Simulation summary

A (100) slab of YMn₂GeSi (No. 107) (film 3.9 angstroms in thickness) was studied in DFT (r2SCAN), where its net moment equals 1.39 μB per atom.
Sc₂TaCo₃ (No. 123) was studied in DFT (PBEsol), where its net moment equals 0.23 μB per atom.
Within r2SCAN+rVV10, a (112̄0) slab of MgSc₂MnO₆ (No. 148) (film 5.3 angstroms in thickness) is found to have a net moment of 0.30 μB per atom.
Within r2SCAN+rVV10, Fe₂CoNi₃ (No. 65) is found to have a net moment of 1.64 μB per atom.
Within vdW-DF-C09, a (100) slab of WFePt₂ (No. 139) (film 5.7 angstroms in thickness) is found to have a net moment of 0.68 μB per atom.
A (010) slab of BaFeN₃ (No. 12) (film 4.4 angstroms in thickness) was studied in DFT (PBEsol), where its net moment equals 0.04 μB per atom.
The (101) surface of BaSr2Fe2O6 (I4/mmm) (11.3 Å film) was studied in DFT-LDA (remark: not the ground state), where its net moment equals 0.79 μB per atom.
A (110) slab of ScInMnSe₃ (No. 63) (film 11.1 angstroms in thickness) was studied in HISS (remark: not the ground state), where its net moment equals 0.83 μB per atom.
Mn₆Co₅Ge (No. 65) was studied in DFT (PBEsol), where its net moment equals 2.05 μB per atom.
A (001)-oriented film of FeCoNi (slab thickness of about 11 Å, indexed in the ordered cell, Fe atoms nearest the surface replaced with Al) was studied in hybrid DFT (HSE06), where its net moment equals 1.44 μB per atom.
Within EV93, a (112̄0) slab of FeCoNi₂ (No. 164) (film 6.2 angstroms in thickness) is found to have a net moment of 1.50 μB per atom.
CsAgRuCl6 (P312) was studied in TASK, where its net moment equals 0.22 μB per atom.
Within DFT (PBEsol), a (010) slab of MnFe₂Co₂ (No. 69) (film 7.9 angstroms in thickness) (remark: doubtful) is found to have a net moment of 1.58 μB per atom.
Within hybrid DFT (HSE06), ScFe2GeC (Cmcm) is found to have a net moment of 1.06 μB per atom.
A (010) slab of RhNiCu₂ (No. 12) (film 3.8 angstroms in thickness) was studied in DFT (PBEsol), where its net moment equals 0.31 μB per atom.
Within DFT (PBEsol), YNpSb2 (P4/mmm) is found to have a net moment of 0.98 μB per atom.
Within HISS, a (001) slab of MnPt₆Ni₅ (No. 10) (film 12.9 angstroms in thickness) (remark: doubtful: the cells may be in different spin or electronic states, so their differences needn't come from the stated change) is found to have a net moment of 0.98 μB per atom.
PbFe2HfO6 (Pmn21) was studied in DFT (r2SCAN) (remark: not the ground state), where its net moment equals 1.00 μB per atom.
Within HSEsol, NpSe₃ (No. 11) is found to have a net moment of 0.75 μB per atom.
Within DFT (r2SCAN), a (100) slab of DyCuOSe (No. 129) (film 3.8 angstroms in thickness) (remark: not the ground state) is found to have a net moment of 1.22 μB per atom.
Within hybrid DFT (HSE06), the (110) surface of NbFeIrAl (F-43m) (6.4 Å film) is found to have a net moment of 0.44 μB per atom.
Fe₄Co₃PtNi₂ (No. 38) was studied in DFT (r2SCAN), where its net moment equals 1.83 μB per atom.
Within DFT (r2SCAN), CoNiZnGe (No. 216) is found to have a net moment of 0.36 μB per atom.
A (101)-oriented film of EuRu₂As₂ (thickness of about 8 Å, with substitution of the outermost As by P) was studied in DFT (r2SCAN), where its net moment equals 1.48 μB per atom.
The (10-10) surface of Co3Zn (R-3m) (4.3 Å film) was studied in HSEsol, where its net moment equals 1.40 μB per atom.
The (110) surface of MnRh5In4 (P4/mmm) (4.5 Å film) was studied in hybrid DFT (HSE06), where its net moment equals 0.52 μB per atom.
Within DFT (r2SCAN), Sr₂CoCuP₂ (No. 187) (remark: doubtful) is found to have a net moment of 0.23 μB per atom.
Within HISS, a (101) slab of K₂MnCl₄Br₂ (No. 139) (film 17.0 angstroms in thickness) is found to have a net moment of 0.33 μB per atom.
Within r2SCAN+rVV10, a (112̄0) slab of NiAg₂Cu₄ (No. 160) (film 6.6 angstroms in thickness) is found to have a net moment of 0.09 μB per atom.
Within HSE12s, a (100) slab of TaCo₃ (No. 139) (film 3.6 angstroms in thickness) is found to have a net moment of 1.04 μB per atom.
Within SCAN+rVV10, FeCo6Pd2 (C2/m) is found to have a net moment of 1.65 μB per atom.
A (101̄0) slab of CrRh₂ (No. 189) (film 12.2 angstroms in thickness) was studied in DFT (PBEsol), where its net moment equals 0.24 μB per atom.